1. Ti2TaMoCo8 (Pmm2), hafnium incorporated on the titanium sublattice (next to 12 Co, 2 Ta and 2 Ti), on 1 of 4 sublattice sites: r²SCAN+rVV10 (remark: doubtful) N(E) within ~0.4 eV of E_F 0.997 states/eV per atom, spin polarisation near the Fermi level -21.66 %, net spin magnetisation per cell 23.38 μB, largest on-site spin moment 1.609 μB